DFT results

According to DFT (r2SCAN), K₄NaU₃O₁₂ (Im3̄m) has a net moment of 0.05 μB/atom.

At the DFT (r2SCAN) level, La3Zn9Al2 (Immm) shows an electrons per atom (filled shells, Al 3p) of 2.9 and a band centre from the Fermi level (filled shells, Al 3p) of -3.08 eV.

At the DFT (r2SCAN) level, Ca₇V₃N₉ (P2₁/m) shows a volume of 14.1 Å³/atom.

At the DFT (r2SCAN) level, Ca2Co2GaC (Immm) shows a states at the Fermi level of 0.44 per eV per atom.

According to hybrid DFT (HSE06), BaPa₄O₁₀ (I4/mmm) has a sizes of the largest moments within atomic spheres (Pa) of 0.65 μB.

According to r2SCAN+U, Ba2Mn3(SeO3)6 (P21/c) has an electron mass (at 17° from [101]) of 8.9 m_e and an electron mass (along b) of 23 m_e.

According to hybrid DFT (HSE06), WMo₂Cl₁₂ (P3̄1m) has a sizes of the largest moments within atomic spheres (Mo) of 2.07 μB.

According to DFT (r2SCAN), YMnGe (Pnma) has an interband ε2 (3 eV) of 12 and an interband ε2 (5 eV) of 9.2.